With LAK, we obtain for LaRh$_{2}$As$_{2}$ (space group P4/nmm) (biaxial ε$_{∥}$ = -1.5%, (001) plane) a density of states within about 0.2 eV of the Fermi level of 0.544 states/eV per atom.

With LDA, we obtain for Sn7C (space group P3m1) (remark: doubtful) a density of states within about 0.2 eV of the Fermi level of 0.327 states/eV per atom.

With PBE, we obtain for TaSbS$_{5}$ (space group I4mm) a density of states within about 0.2 eV of the Fermi level of 0.457 states/eV per atom.

Calculations on hcp Nb (space group P6$_{3}$/mmc) with PBE yield a density of states within about 0.2 eV of the Fermi level of 1.438 states/eV per atom.

With PBE, we obtain for WMo$_{2}$ (space group P$\bar{3}$m1) (uniaxial ε_[0001] = +3%, ε$_{⊥}$ = 0) a density of states within about 0.2 eV of the Fermi level of 0.583 states/eV per atom, a mean Fermi velocity of 7.111 10⁵ m/s, an energy relative to the unstrained cell of 17.22 meV/atom and a uniaxial stress, positive in tension of 11.23 GPa.

With PBEsol, we obtain for a free-standing 2D crystal of Ta$_{2}$PdSe$_{6}$ (in-plane uniaxial ε = -1.6%, ⊥ shortest lattice translation) a density of states within about 0.2 eV of the Fermi level of 0.177 states/eV per atom, an energy relative to the unstrained cell of 2.324 meV/atom and a uniaxial stress, positive in tension of -1.307 N/m.

With rev-vdW-DF2, we obtain for Sn2STe3 (space group P3m1) (on the lattice of Mo2STe3) a density of states within about 0.2 eV of the Fermi level of 0.647 states/eV per atom.

With WC, we obtain for ScAu$_{2}$ (space group P6/mmm) (P = 3 GPa) a density of states within about 0.2 eV of the Fermi level of 0.792 states/eV per atom and a mean Fermi velocity of 4.294 10⁵ m/s.

Calculations on a free-standing 2D crystal of TiSnSe$_{4}$ (biaxially strained in plane by -0.75%) with PBE yield a density of states within about 0.2 eV of the Fermi level of 0.197 states/eV per atom.

With revPBE, we obtain for TiTaRu$_{2}$ (space group Fm$\bar{3}$m) (P = 12 GPa) (remark: doubtful) a density of states within about 0.2 eV of the Fermi level of 0.816 states/eV per atom.

With PBEsol, we obtain for La2BiAlO6 (space group P4/mmm) (remark: doubtful) a density of states within about 0.2 eV of the Fermi level of 0.315 states/eV per atom.

With PBEsol, we obtain for CdGa$_{9}$ (space group Amm2) (P = 2.5 GPa) a density of states within about 0.2 eV of the Fermi level of 0.373 states/eV per atom.

With PBEsol, we obtain for PtCd$_{2}$ (space group Fm$\bar{3}$m) a density of states within about 0.2 eV of the Fermi level of 0.312 states/eV per atom, a mean Fermi velocity of 10.45 10⁵ m/s, a shear modulus (Hill average) of 15.60 GPa, a Young's modulus (Hill average) of 44.55 GPa, an elastic constant C11 of 122.8 GPa and an elastic constant C12 of 92.04 GPa.

Calculations on TaSnTe$_{4}$ (space group P2/m) with PBE+D3(BJ) yield a density of states within about 0.2 eV of the Fermi level of 0.423 states/eV per atom.

Calculations on CdNiSe$_{2}$ (space group R3m) (+1.6% biaxial (0001) strain at constant perpendicular cell length) with PBE yield a density of states within about 0.2 eV of the Fermi level of 0.739 states/eV per atom, a mean Fermi velocity of 3.064 10⁵ m/s, a spin polarisation near the Fermi level of -28.72 %, a largest spin moment on one atom of 0.789 μB, an energy relative to the unstrained cell of 3.398 meV/atom and a mean in-plane stress, positive in tension of 1.645 GPa.

Calculations on MgAl$_{2}$ (space group Cmcm) (same cell size and shape as InAl$_{2}$) with PBE yield a density of states within about 0.2 eV of the Fermi level of 0.422 states/eV per atom.

With PBEsol, we obtain for a free-standing 2D crystal of FeTaSe$_{4}$ (+3.6% uniaxial strain along the shortest lattice vector, other dimensions fixed) a density of states within about 0.2 eV of the Fermi level of 0.305 states/eV per atom.

With r2SCAN, we obtain for TaWSi$_{2}$C$_{4}$ (space group P3m1) (biaxial ε$_{∥}$ = -1.6%, (0001) plane) a density of states within about 0.2 eV of the Fermi level of 0.370 states/eV per atom, an energy relative to the unstrained cell of 8.514 meV/atom and a mean in-plane stress, positive in tension of -7.234 GPa.

Calculations on NbSTe (space group R3m) with r2SCAN+rVV10 yield a density of states within about 0.2 eV of the Fermi level of 1.055 states/eV per atom and a mean Fermi velocity of 1.904 10⁵ m/s.

Calculations on CaLi$_{2}$ (space group I4/mmm) with MS2 yield a density of states within about 0.2 eV of the Fermi level of 0.736 states/eV per atom.

Calculations on WMoCo6 (space group P-6m2) (+2% uniaxial strain along [0001]) with WC yield a density of states within about 0.2 eV of the Fermi level of 0.815 states/eV per atom, a spin polarisation near the Fermi level of -2.63 % and a largest spin moment on one atom of 0.363 μB.

Calculations on BaScInSi$_{2}$ (space group Cmmm) (biaxial ε$_{∥}$ = -1.2%, (001) plane) with PBE yield a density of states within about 0.2 eV of the Fermi level of 0.534 states/eV per atom and a mean in-plane stress, positive in tension of -0.789 GPa.

Calculations on SnC (space group Fm$\bar{3}$m) with PBE yield a density of states within about 0.2 eV of the Fermi level of 0.456 states/eV per atom, a mean Fermi velocity of 6.617 10⁵ m/s, a shear modulus (Hill average) of 81.22 GPa, a Young's modulus (Hill average) of 199.0 GPa, an elastic constant C11 of 210.5 GPa and an elastic constant C12 of 75.56 GPa.

With PBEsol, we obtain for BSb$_{3}$As$_{4}$ (space group Amm2) a density of states within about 0.2 eV of the Fermi level of 0.324 states/eV per atom.